Simulation summary

Q: What does PBEsol give for a freestanding sheet of tin(II) bromide (SnBr2)?
A: The mean NN distance is 2.978 angstrom, the distance between the outermost atomic planes is 3.333 angstrom, the unit cell dimension a is 4.274 angstrom and the mean bond length between the Sn site and its 6 nearest neighbours is 2.978 angstrom.

Task: estimate the PBEsol result for Pb2TiSnO6 (Pmm2) (shear strain of +2.25% between the [100] and [001] directions).
Answer: mean NN distance 2.025 angstrom, shortest Pb nearest-neighbour distance 2.439 angstrom and first-shell Pb bond distance (max.) 3.046 angstrom

Q: What does PBE give for ordered Ga0.5Al0.5NO4 (C2) ((001)-plane biaxial strain: +1.6%, cell clamped out of plane)?
A: The mean NN distance is 1.459 angstrom, the shortest Ga nearest-neighbour distance is 1.874 angstrom and the first-shell Ga bond distance (max.) is 1.931 angstrom.

Q: What does PBE give for ordered Ga0.75Al0.25P0.5Sb0.5 (Amm2) (using the Ga3AlP2As2 cell parameters)?
A: The mean NN distance is 2.388 angstrom and the mean bond length between the Sb site and its 4 nearest neighbours is 2.534 angstrom.

Task: estimate the PBE result for a freestanding sheet of ordered InSe0.5S0.5 (isotropic in-plane strain of -2%).
Answer: mean NN distance 2.592 angstrom, distance between the outermost atomic planes 5.358 angstrom, shortest In nearest-neighbour distance 2.547 angstrom and first-shell In bond distance (max.) 2.812 angstrom

Task: estimate the PBEsol result for Cs2ZnSeSO6 (R-3m) ((0001)-plane biaxial strain: +1%, cell clamped out of plane).
Answer: mean NN distance 1.958 angstrom, shortest Cs nearest-neighbour distance 3.104 angstrom and first-shell Cs bond distance (max.) 3.779 angstrom

Task: estimate the PBE result for bismuth monotelluride (BiTe) (Fm-3m) ((110)-plane biaxial strain: +1.5%, cell clamped out of plane).
Answer: mean NN distance 3.277 angstrom, shortest Bi nearest-neighbour distance 3.277 angstrom and first-shell Bi bond distance (max.) 3.301 angstrom

Q: What does PBEsol give for Ta3VSe10 (Cm) (+2% biaxial strain in the (001) plane, other dimensions held)?
A: The mean NN distance is 2.399 angstrom, the shortest Se nearest-neighbour distance is 2.321 angstrom and the first-shell Se bond distance (max.) is 2.596 angstrom.

Task: estimate the PBE result for ordered GaAs0.25P0.25Sb0.5 (P-4m2) (shear strain of +1.12% between the [110] and [001] directions).
Answer: mean NN distance 2.527 angstrom, shortest P nearest-neighbour distance 2.461 angstrom and first-shell P bond distance (max.) 2.469 angstrom

Task: estimate the PBE result for Al2NP (P3m1) ((10-10)-plane biaxial strain: -2.25%, cell clamped out of plane).
Answer: mean NN distance 2.008 angstrom, shortest Al nearest-neighbour distance 1.885 angstrom and first-shell Al bond distance (max.) 2.062 angstrom

Task: estimate the PBE result for fluorite-type PtGa2.
Answer: mean NN distance 2.602 angstrom, unit cell dimension a 6.009 angstrom and mean bond length between the Ga site and its 4 nearest neighbours 2.602 angstrom
Experiment gives it a = 5.923 Å (cubic).

Task: estimate the PBEsol result for AlCl2 (Pnna) (on the lattice of GaCl2).
Answer: mean NN distance 2.284 angstrom and average first-shell bond length around the Al site 2.806 angstrom

Q: What does PBE give for a freestanding sheet of Bi2Sb4Se3Te6 (isotropic in-plane strain of +2%)?
A: The mean NN distance is 3.021 angstrom, the distance between the outermost atomic planes is 7.093 angstrom, the shortest Se nearest-neighbour distance is 3.062 angstrom and the first-shell Se bond distance (max.) is 3.121 angstrom.

Task: estimate the PBE result for ordered In0.5Ga0.5As (P-4m2) (using the InGaP2 cell parameters).
Answer: mean NN distance 2.451 angstrom and mean bond length between the As site and its 4 nearest neighbours 2.486 angstrom

Task: estimate the PBEsol result for Ni4Bi3Sb (P-6m2) (+3% [1-100] uniaxial strain, lateral dimensions fixed).
Answer: mean NN distance 2.619 angstrom, shortest Sb nearest-neighbour distance 2.665 angstrom and first-shell Sb bond distance (max.) 2.694 angstrom

Task: estimate the PBEsol result for LaScGe (I4/mmm) (on the lattice of LaScSb).
Answer: mean NN distance 3.078 angstrom and mean bond length between the Ge site and its 9 nearest neighbours 3.168 angstrom

Task: estimate the PBEsol result for a freestanding sheet of Ge4NBr4Cl.
Answer: mean NN distance 2.253 angstrom, distance between the outermost atomic planes 3.463 angstrom, unit cell dimension a 5.905 angstrom, lattice constant b 9.075 angstrom and mean bond length between the Br site and its 2 nearest neighbours 2.676 angstrom

Q: What does r2SCAN give for Ti3Mo3C2O4 (P-3m1) (using the Ti3Mo3C2N4 cell parameters)?
A: The mean NN distance is 2.151 angstrom and the mean bond length between the O site and its 6 nearest neighbours is 2.200 angstrom.

Task: estimate the LDA result for beta-tin nitride (P63/m).
Answer: mean NN distance 2.016 angstrom, unit cell dimension a 8.766 angstrom, lattice constant c 3.413 angstrom and mean bond length between the Sn site and its 4 nearest neighbours 2.027 angstrom

Task: estimate the PBEsol result for a freestanding sheet of indium monosulfide (InS) (uniaxial strain of +1.5% parallel to the shortest primitive vector).
Answer: mean NN distance 2.517 angstrom, distance between the outermost atomic planes 5.135 angstrom, shortest S nearest-neighbour distance 2.517 angstrom, first-shell S bond distance (max.) 2.525 angstrom and lateral strain ε_lat (in-plane) -0.463 %

Q: What does PBE give for PtFeCo3Ni3 (P4mm) ((001)-plane biaxial strain: -1.5%, cell clamped out of plane)?
A: The mean NN distance is 2.487 angstrom, the shortest Ni nearest-neighbour distance is 2.477 angstrom and the first-shell Ni bond distance (max.) is 2.595 angstrom.

Task: estimate the PBE result for a freestanding sheet of BiAsSe2Te (using the BiSbSe2Te cell parameters).
Answer: mean NN distance 2.786 angstrom, distance between the outermost atomic planes 6.931 angstrom and mean bond length between the As site and its 6 nearest neighbours 2.896 angstrom

Task: estimate the PBE result for Mo2Al3 (I4/mmm) (on the lattice of Ru2Al3).
Answer: mean NN distance 2.611 angstrom and mean bond length between the Mo site and its 14 nearest neighbours 2.789 angstrom

Task: estimate the PBE result for ordered In0.25Sc0.25Al0.5N (Pmm2) (using the InGaAl2N4 cell parameters).
Answer: mean NN distance 1.925 angstrom and mean bond length between the Sc site and its 3 nearest neighbours 2.081 angstrom

Q: What does r2SCAN give for ordered Zr0.25Ti0.75N (Cmmm) (+3% [100] uniaxial strain, lateral dimensions fixed)?
A: The mean NN distance is 2.152 angstrom, the shortest Zr nearest-neighbour distance is 2.173 angstrom and the first-shell Zr bond distance (max.) is 2.276 angstrom.

Q: What does PBEsol give for Cr3GaN (Pm-3m) (on the lattice of Co3GaN)?
A: The mean NN distance is 2.001 angstrom and the mean bond length between the Cr site and its 2 nearest neighbours is 1.848 angstrom.

Q: What does rev-vdW-DF2 give for MoCrTe4 (P-6m2) (shear strain of +0.75% between the [11-20] and [1-100] directions)?
A: The mean NN distance is 2.708 angstrom, the shortest Cr nearest-neighbour distance is 2.678 angstrom and the first-shell Cr bond distance (max.) is 2.682 angstrom.

Task: estimate the r2SCAN result for BaPbHf2O6 (P4/mmm) (shear strain of +5.4% between the [100] and [001] directions).
Answer: mean NN distance 2.222 angstrom, shortest O nearest-neighbour distance 2.051 angstrom and first-shell O bond distance (max.) 2.091 angstrom

Q: What does PBE give for InGa3N4 (Amm2) (-1.5% biaxial strain in the (010) plane, other dimensions held)?
A: The mean NN distance is 1.972 angstrom, the shortest N nearest-neighbour distance is 1.926 angstrom and the first-shell N bond distance (max.) is 2.120 angstrom.

Task: estimate the PBE result for a freestanding sheet of ordered Sn0.5Ge0.5Bi2S4.
Answer: mean NN distance 2.720 angstrom, distance between the outermost atomic planes 10.46 angstrom, unit cell dimension a 4.008 angstrom, lattice constant b 6.940 angstrom and average first-shell bond length around the S site 2.913 angstrom

Q: What does PBEsol give for a sheet of BiInTe3?
A: The mean NN distance is 2.986 angstrom, the distance between the outermost atomic planes is 7.193 angstrom, the unit cell dimension a is 4.282 angstrom and the average first-shell bond length around the Te site is 3.063 angstrom.

Task: estimate the PBE result for Zr2OsCu (P4/mmm) (+1.6% [110] uniaxial strain, lateral dimensions fixed).
Answer: mean NN distance 2.838 angstrom, shortest Cu nearest-neighbour distance 2.848 angstrom and first-shell Cu bond distance (max.) 2.878 angstrom